DFT results

InCuO in C2/m was studied in LDA, where its average DOS within approximately ±0.4 eV of the Fermi level equals 0.202 states/eV per atom.